Calculated properties

## a shorted capacitor of polar (Pca21) Hf0.5Zr0.5O2 (111) between Ru(0001) electrodes, 6 cation planes thick, ordered alloy, hcp Ru strained to fit the film, abrupt single-domain model, polarization counted from cubic fluorite, with 1/2 O added for each outermost cation at its top interface, polarized away from the top interface
RPBE on r2SCAN+rVV10 geometries results
remark: not checked against measurements
out-of-plane E-field in the film (negative if depolarizing): -1.6 MV/cm